crystal	case	method	remark	result
a-InGaZnO (In:Ga:Zn = 1:1:2)	In atom (with a share of the trapped electrons; neighbours O at 2.14, 2.17, 2.34 and 2.45 Å; nearest metal Zn at 2.62 Å; 1.8 Å from the defect) at an O vacancy (charge 0; the missing O was bonded to 2 In and 2 Zn; nearest metals Zn at 1.7 Å, In at 1.8 Å, In at 2.5 Å, Zn at 2.6 Å and Zn at 3.5 Å)	HSE06 ΔSCF on r2SCAN geometries	not checked against measurements; a learned potential made the glass	core-electron binding energy shift ΔCEBE of In 3d from the In mean in the defect-free film -0.38 eV
non-crystalline In-Ga oxide of metal composition In:Ga = 1:2	In atom (neighbours O at 2.11, 2.15, 2.20, 2.31 and 2.63 Å; H at 1.75 Å; nearest metal Ga at 3.10 Å; 1.75 Å from the defect) at interstitial H (charge -1; as H on metal; nearest metals In at 1.8 Å, In at 2.0 Å, Ga at 2.8 Å, In at 3.0 Å and In at 3.6 Å)	r2SCAN ΔSCF	not checked against measurements; a learned potential made the glass; usually not the lowest form at this charge; includes a lasting rearrangement of the glass; without the cell's charged background, about 0.2 eV higher per unit of positive charge	core-electron binding energy shift ΔCEBE of In 3d from the In mean in the defect-free film 0.00 eV
amorphous form of InGaZnO4	In atom (with a share of the trapped electrons; neighbours O at 2.20, 2.26, 2.30 and 2.33 Å; nearest metal Zn at 2.67 Å; 1.78 Å from the defect) at an O vacancy holding one H (charge -1; as H on metal; the missing O was bonded to 1 In, 1 Ga and 1 Zn; nearest metals In at 1.8 Å, Zn at 1.9 Å, Ga at 2.1 Å, In at 2.7 Å and In at 3.5 Å)	r2SCAN ΔSCF	not checked against measurements; a learned potential made the glass; it may ionize in a larger cell; metals trap two of the electrons, and in HSE06 such forms are almost never as stable as charge +1; without the cell's charged background, about 0.2 eV higher per unit of positive charge	core-electron binding energy shift ΔCEBE of In 3d from the In mean in the defect-free film -0.32 eV
non-crystalline In-Ga oxide of metal composition In:Ga = 3:1	In atom (neighbours O at 2.05, 2.13, 2.14, 2.25, 2.31 and 2.31 Å; nearest metal Ga at 3.14 Å), non-defective cell, melt-quench realization 1	LAK ΔSCF on r2SCAN geometries	not checked against measurements; a learned potential made the glass	core-electron binding energy shift ΔCEBE of In 3d from the In mean in the defect-free film 0.22 eV
non-crystalline Al2O3 layer over a non-crystalline InGa3Zn2O8 underlayer	In atom (bonded to 6 O at 2.06 to 2.34 Å; 5.2 Å into the amorphous InGa3Zn2O8 from the interface) in a stack	PBEsol ΔSCF on HSE06 geometries	atoms' shifts narrowly missed their lab check; one small model of the interface	In 3d binding energy shift relative to the average inside the amorphous InGa3Zn2O8 -0.30 eV; initial-state contribution to the In 3d core-level shift relative to the mean line inside the amorphous InGa3Zn2O8 -0.36 eV; final-state (relaxation) component of the In 3d chemical shift referenced to the mean peak position inside the amorphous InGa3Zn2O8 0.06 eV
a-InGaZnO (In:Ga:Zn = 5:1:3)	In atom (neighbours O at 2.03, 2.12, 2.25, 2.26 and 2.59 Å; H at 1.96 Å; nearest metal Ga at 2.95 Å; 1.96 Å from the defect) at an O vacancy holding two H (charge +2; as one H on metal and a hydroxyl; the missing O was bonded to 2 In and 1 Zn; nearest metals In at 2.0 Å, In at 2.1 Å, Zn at 2.3 Å, In at 3.2 Å and Zn at 3.3 Å)	r2SCAN ΔSCF	not checked against measurements; a learned potential made the glass; without the cell's charged background, about 0.2 eV higher per unit of positive charge	core-electron binding energy shift ΔCEBE of In 3d from the In mean in the defect-free film 0.72 eV
a-InGaZnO (In:Ga:Zn = 1:3:2)	In atom (with a share of the trapped electrons; neighbours O at 2.08, 2.15, 2.25 and 2.36 Å; nearest metal In at 2.91 Å; 1.89 Å from the defect) at an O vacancy (charge 0; the missing O was bonded to 2 In, 1 Ga and 1 Zn; nearest metals In at 1.8 Å, In at 1.9 Å, Ga at 2.2 Å, Zn at 2.5 Å and Ga at 3.6 Å)	r2SCAN ΔSCF	not checked against measurements; a learned potential made the glass	core-electron binding energy shift ΔCEBE of In 3d from the In mean in the defect-free film -0.39 eV
amorphous In-Ga-Zn oxide (In:Ga:Zn = 10:1:1)	In atom (neighbours O at 2.10, 2.12, 2.18, 2.22, 2.28 and 2.43 Å; nearest metal Zn at 3.14 Å), defect-free, quenched sample 3	HSE06 ΔSCF on r2SCAN geometries	not checked against measurements; a learned potential made the glass	core-electron binding energy shift ΔCEBE of In 3d from the In mean in the defect-free film 0.03 eV
a-InGaZnO (In:Ga:Zn = 4:2:3)	In atom (neighbours O at 2.09, 2.19, 2.22 and 2.29 Å; H at 1.74 Å; nearest metal Zn at 2.92 Å; 1.74 Å from the defect) at interstitial H (charge -1; as H on metal; nearest metals In at 1.7 Å, In at 2.4 Å, In at 3.1 Å, Zn at 3.3 Å and Zn at 3.6 Å)	HSE06 ΔSCF on r2SCAN geometries	not checked against measurements; a learned potential made the glass; usually not the lowest form at this charge; without the cell's charged background, about 0.2 eV higher per unit of positive charge	core-electron binding energy shift ΔCEBE of In 3d from the In mean in the defect-free film -0.27 eV
amorphous In-Ga-Zn oxide (In:Ga:Zn = 2:1:3)	In atom (neighbours O at 2.09, 2.10, 2.12, 2.19, 2.30 and 2.30 Å; nearest metal Zn at 3.03 Å; 2.33 Å from the defect) at interstitial H (charge +1; as a hydroxyl; nearest metals In at 2.3 Å, Zn at 2.5 Å, In at 2.6 Å, Zn at 3.0 Å and In at 3.1 Å)	HSE06 ΔSCF on r2SCAN geometries	not checked against measurements; a learned potential made the glass; without the cell's charged background, about 0.2 eV higher per unit of positive charge	core-electron binding energy shift ΔCEBE of In 3d from the In mean in the defect-free film -0.50 eV
amorphous In-Ga-Zn oxide (In:Ga:Zn = 4:1:1)	In atom (with a share of the trapped electrons; neighbours O at 2.14, 2.24, 2.27 and 2.31 Å; nearest metal Zn at 2.80 Å; 2.67 Å from the defect) at interstitial H (charge -1; as a hydroxyl; nearest metals In at 2.3 Å, Zn at 2.4 Å, In at 2.5 Å, Zn at 2.5 Å and In at 2.7 Å)	LAK ΔSCF on r2SCAN geometries	not checked against measurements; a learned potential made the glass; it may ionize in a larger cell; metals trap two of the electrons, and in HSE06 such forms are almost never as stable as charge +1; without the cell's charged background, about 0.2 eV higher per unit of positive charge	core-electron binding energy shift ΔCEBE of In 3d from the In mean in the defect-free film -0.67 eV
a-InGaZnO (In:Ga:Zn = 3:1:1)	In atom (with a share of the trapped electrons; neighbours O at 2.17, 2.17, 2.18 and 2.40 Å; nearest metal Zn at 2.75 Å; 1.66 Å from the defect) at an O vacancy (charge 0; the missing O was bonded to 2 In and 2 Zn; nearest metals In at 1.7 Å, Zn at 2.1 Å, In at 2.2 Å, Zn at 2.6 Å and Ga at 3.2 Å)	r2SCAN ΔSCF	not checked against measurements; a learned potential made the glass	core-electron binding energy shift ΔCEBE of In 3d from the In mean in the defect-free film -0.26 eV